First-principles data

defective BaZrO3 in the perovskite structure with 1 O vacancy and 2 Zr-site Y per 8 f.u., lowest-energy supercell configuration found, free of stress, orthorhombic Pmm2, pseudocubic cell edges a ≤ b ≤ c; PBEsol (remark: not checked against measurements; the cell is polar, so this may be a frozen ferroelectric's response; includes local shifts around the defects); ionic polarization from formal charges: 2.5 μC/cm²
rutile TiO2 with 2 In for Ti and 2 interstitial H in 8 formula units, lowest arrangement found, stress-free, space group Pm, the ideal rutile cell's axes a ≤ b; r2SCAN+rVV10 (remark: not checked against measurements; another form of the cell is lower in this method; the cell is polar, so this may be a frozen ferroelectric's response; undoped rutile TiO2 comes out much too soft; includes local shifts around the defects); ionic polarization from formal charges: 4.4 μC/cm²